Q: What does DFT-r2SCAN give for Rh substituting for Ni in infinite-layer NiLaO2 (on 1 of 8 sublattice sites)?
A: The DOS near EF (about ±0.4 eV) is 0.112 states/eV per atom, the DOS spin polarization near EF is 35.74 %, the net magnetic moment of the simulation cell (spin only) is 6.734 μB and the maximum atom-resolved spin moment is 1.016 μB.